Calculated properties

Within DFT (r2SCAN), SrRu2O6 (space group P-31m) is found to have a density of 5.17 g/cm³, an energy above competing phases of -46 meV/atom and a cohesive energy of 5.16 eV/atom. Within DFT (r2SCAN), Na4Mn2Sc3RhO10 (space group P3m1) is found to have a bulk modulus of 117 GPa. Within hybrid DFT (HSE06), SbB2O3F3 (space group Cm) is found to have a computed band gap of 5.33 eV. Within DFT (r2SCAN), TlBiFe4O9 (space group Pmc21, no. 26) is found to have a magnetic moment of 0.00 μB/atom. Measurements on MoO3 (Pnma) find a density of 4.71 g/cm³ (orthorhombic) and a cohesive energy of 2136 kJ/mol (orthorhombic, atomization energy at 0 K). Within r²SCAN+rVV10, α-MoO3 (space group Pnma) is found to have a density of 4.83 g/cm³, an energy above competing phases of 24 meV/atom and a cohesive energy of 5.71 eV/atom. NiNb3N4 (space group Immm, no. 71) was studied in DFT (r2SCAN), where its formation energy equals -1.01 eV/atom. Within r²SCAN+rVV10, V2OS3 (space group Cc, no. 9) (remark: the magnetic order is undecided) is found to have a largest atomic moment of 0.90 μB, a magnetisation of 0.17 T, a size of the spin polarisation at Fermi level of 32 % and a lead of parallel spins over the best other order of -1 meV per magnetic atom. La2ZnNiS6 (space group P1) was studied in r²SCAN+rVV10, where its volume equals 20.9 Å³/atom. CuV8O20 (space group C2, no. 5) was studied in DFT (r2SCAN), where its density equals 3.57 g/cm³, its energy above competing phases equals 27 meV/atom, its cohesive energy equals 5.76 eV/atom and its states at Fermi level equals 0.19 per eV per atom. Na3LiCd2Bi2O (space group Immm, no. 71) was studied in r²SCAN+rVV10, where its density equals 6.15 g/cm³, its energy above competing phases equals 96 meV/atom, its cohesive energy equals 2.43 eV/atom and its states at Fermi level equals 0.00 per eV per atom. Within DFT (r2SCAN), Sn3Si (space group P-3, no. 147) is found to have a volume of 31.1 Å³/atom. Within DFT (r2SCAN), Pt4O5 (space group P42/m) is found to have a volume of 12.6 Å³/atom. Within r²SCAN+rVV10, BiSbS (space group P3m1, no. 156) is found to have a formation energy of -0.21 eV/atom. K8Ag2WS8 (space group C2, no. 5) was studied in hybrid DFT (HSE06), where its computed least direct gap equals 2.03 eV and its computed band gap with spin-orbit coupling equals 1.94 eV. Within DFT (r2SCAN), LuInGa2O6 (space group Pbca, no. 61) is found to have a formation energy of -2.45 eV/atom. Mg4SnO5 (space group R-3m, no. 166) was studied in r²SCAN+rVV10, where its magnetic moment equals 0.00 μB/atom.